Calculated properties

formula	symmetry	system	theory	remark	¹⁷O principal hyperfine coupling constant (smallest in magnitude) [MHz]	oxygen-17 hyperfine interaction tensor eigenvalue with the middle absolute value [MHz]	¹⁷O A-tensor eigenvalue of largest magnitude [MHz]	core spin-polarisation contribution to A_iso(¹⁷O) [MHz]
monoclinic HfO2	No. 14	Ta_Hf–N_i pair, charge +1, spin 1/2, about C1 symmetry, nucleus: O with 2 Hf at 2.07 Å and 1 Ta at 2.09 Å, 2.61 Å from the atom with the most spin	HSE06	this charge is never the stable one	-3.28	-3.40	-16.9	3.49